Computed values

NbIrSi (Pnma) / PET-OMat-S (machine-learned potential) / formation energy -0.85 eV per atom
Ni2W (#63) / WC / density of states within about 0.4 eV of the Fermi level 0.696 states/eV per atom
GaP (#136) / mBJ / electron effective mass 0.32 electron masses; vs measured: GaP (F-43m): electron mass = 0.25 m_e (n-type, cyclotron mass, B along [100], pulsed-field cyclotron resonance)
AlGaSnBi2 (P4/mmm), 2 + 2 superlattice / GGA-PBEsol / reflectance at 589 nm 81.98 % / refractive index at 589 nm 1.847 / extinction coefficient at 589 nm 5.737 / refractive index at 193 nm 0.344 / extinction coefficient at 193 nm 2.025
AlNi2Sn2 (#164) / GGA-PBEsol / formation energy -0.26 eV per atom
Ge3MoSiW (#8), 2 + 2 superlattice / r²SCAN / mean distance from W to its 10 nearest neighbours 2.687 Å / mean distance from Mo to its 10 nearest neighbours 2.685 Å
Ag2Cu2GaInSc2 (#115), 2 + 2 superlattice / GGA-PBEsol / density of states within about 0.4 eV of the Fermi level 0.371 states/eV per atom
NbVC2 (Pmmm), 3 + 3 superlattice / HSE06 / density of states within about 0.4 eV of the Fermi level 0.372 states/eV per atom
KGdSe2 (R-3m) / GGA-PBEsol / formation energy -1.76 eV per atom
Mg4Y6AlZn (P2/c), 2 + 2 superlattice / WC (remark: doubtful: it includes the strain energy of another functional's geometry) / formation energy -0.19 eV per atom
Pb2SSe2Sn2Te (#8), 1 + 1 superlattice / GLLB-SC / hole mass (harmonic mean over directions) 0.311 m_e
FeMnTa (#74) / PET-OMat-S (machine-learned potential) / elastic Debye temperature 346.6 K
Hf2ZrTiN2 (P2/m), 2 + 2 superlattice / r²SCAN / mean distance from Zr to its 3 nearest neighbours 2.249 Å / mean distance from Ti to its 3 nearest neighbours 2.183 Å
BiRh2S2Sb (#4), 4 + 4 superlattice / r²SCAN / volume 19.2 Å³ per atom
GaSn2Zr (#139) / r²SCAN / lattice constant a 4.271 Å / lattice constant c 9.467 Å / density 7.661 g/cm³ / mean distance to the nearest neighbour 3.020 Å / mean distance from Zr to its 12 nearest neighbours 3.132 Å
BrClCrFIn (#47), 3 + 3 superlattice / PBEsol+DMFT / largest lasting moment of a d shell in the paramagnet 3.917 μB / largest instantaneous moment of a d shell 3.953 μB
CoSe, sheet, two layers, turned 180°, Se over Co / LDA / density of states within about 0.2 eV of the Fermi level 0.909 states/eV per atom / binding energy of the two layers 0.228 J/m²
InSn (#164), 2 + 2 superlattice / PET-OMAD-S (machine-learned potential) / volume 26.0 Å³ per atom
beta-cristobalite O2Si (#122) / HSE06 / calculated band gap 7.59 eV; vs measured: O2Si (phase not stated): band gap = 9.0 eV (300 K)
AuCs2CuSeTe (#12), 2 + 2 superlattice / GGA-PBEsol / bulk modulus 14 GPa
Sn2Ge2SSe3 (Pm), 2 + 2 superlattice / rev-vdW-DF2 / electron effective mass 0.28 electron masses
Fe6ScAlN (P4mm), 1 + 1 superlattice / MACE-MPA-0 (machine-learned potential) (remark: doubtful: it relaxed to a cell whose proportions differ from the given one's by over 8%) / formation energy -0.19 eV per atom
Mo3MnInSnC2 (P3m1), 2 + 2 superlattice / PET-OMat-S (machine-learned potential) / formation energy -0.02 eV per atom
Ce2NiZn3 (#25) / PET-OMat-S (machine-learned potential) / bulk modulus 58 GPa